{"formula": "wurtzite GaN", "case": "In(Ga)–Va(Ga) complex, charge -1, spin 1, about Cs symmetry, nucleus: Ga with 4 N at 1.92 to 1.95 Å, 1.92 Å from the atom with the most spin, mean of 2 alike", "xc": "HSE", "nuclear quadrupole coupling constant (NQCC) of gallium-69 [MHz]": 11.8, "electric field gradient asymmetry parameter": 0.37, "Voronoi spin population of the atom [electrons]": -0.005, "spin-up minus spin-down s occupation in the atom's PAW sphere [electrons]": -0.006, "spin-up minus spin-down p occupation in the atom's PAW sphere [electrons]": -0.011, "atomic d spin population ρd (PAW sphere) [electrons]": 0.009}
{"formula": "β-Ga2O3", "case": "Hf(Ga)–Li(Ga) complex, charge 0, spin 1/2, on the Ga site with 6 O at a mean 2.00 Å and the Ga site with 6 O at a mean 2.00 Å, about C1 symmetry, nucleus: Ga with 4 O at 1.81 to 1.90 Å, 1.9 Å from the atom with the most spin", "xc": "r2SCAN on HSE06 geometries", "nuclear quadrupole coupling constant (NQCC) of gallium-69 [MHz]": 20.7, "Voronoi spin population of the atom [electrons]": -0.006}